DFT results

We ran DFT-HSE06 on a vacancy–Nb defect pair (Vac_Hf–Nb_Hf) in monoclinic hafnium oxide in P2_1/c, monoclinic (remark: Nb_Hf–v_Hf(-4) may not be converged; Nb_Hf–v_Hf can rearrange into a lower defect; v_Hf(-4) may not be converged) and found that its association energy (Fermi level at the conduction band minimum, energy cost of separating the pair) is -0.75 eV.